| Compound | Symmetry | System | Theory | Remark | Result |
|---|---|---|---|---|---|
| Re interstitial in a-Ru46W28N26 | - | starting positions at the largest voids, after relaxation, mean over sites | r2SCAN meta-GGA | a learned potential made the glass | Bader charge of Re (at rest) 0.85 e; Bader volume of Re (at rest) 14.5 Å³; magnetic moment of Re (at rest) 0 μB; distance from Re to its nearest atom (at rest) 2.01 Å |
| N1 W2 | I41/amd, #141 | interstitial Re (Re_i) diffusion | r2SCAN meta-GGA | - | Bader charge of Re (in the lowest state) -0.56 e; magnetic moment of Re (in the lowest state) 0 μB; relaxation volume (in the lowest state) 25.6 Å³; shortest Re-W distance (in the lowest state) 2.36 Å; shortest Re-N distance (in the lowest state) 2.59 Å |
| Re interstitial in a-Ti35Al15N50 | - | starting positions at the largest voids, after relaxation, mean over sites | r2SCAN meta-GGA | a learned potential made the glass | Bader charge of Re (at rest) 0.27 e; Bader volume of Re (at rest) 18.9 Å³; magnetic moment of Re (at rest) 0 μB; distance from Re to its nearest atom (at rest) 2.02 Å |
| Al3 Sc1 | Pm-3m, #221 | Sc-site Re | r2SCAN meta-GGA | - | Bader charge of Re -3.64 e; magnetic moment of Re 0 μB; relaxation volume -9.9 Å³; shortest Re-Al distance 2.64 Å |
| RuTi | Pm-3m | Re migration by the vacancy mechanism, on Ru's site, paired with a vacancy of Ru | r2SCAN meta-GGA | - | Bader charge of Re (at the transition state) -0.94 e; magnetic moment of Re (at the transition state) 0 μB; relaxation volume (at the transition state) -0.1 Å³; shortest Re-Ru distance (at the transition state) 2.59 Å; shortest Re-Ti distance (at the transition state) 2.59 Å |
| Ni1 Si2 | Fm-3m, #225 | interstitial Re atom | r2SCAN meta-GGA | - | Bader charge of Re -0.61 e; magnetic moment of Re 0 μB; relaxation volume 13.2 Å³; shortest Re-Si distance 2.48 Å; shortest Re-Ni distance 2.73 Å |
| Si1 Ti1 | Pnma, #62 | interstitial Re (Re_i) diffusion, b < c < a | r2SCAN meta-GGA | - | Bader charge of Re (at the transition state) -1.27 e; magnetic moment of Re (at the transition state) 0 μB; relaxation volume (at the transition state) 24.4 Å³; shortest Re-Ti distance (at the transition state) 2.11 Å; shortest Re-Si distance (at the transition state) 2.33 Å |
| MoP | P-6m2 | Re migration by the vacancy mechanism, on Mo's site, paired with a vacancy of Mo | r2SCAN meta-GGA | - | Bader charge of Re (in the lowest state) 0.39 e; magnetic moment of Re (in the lowest state) 0 μB; relaxation volume (in the lowest state) -4.4 Å³; shortest Re-P distance (in the lowest state) 2.43 Å |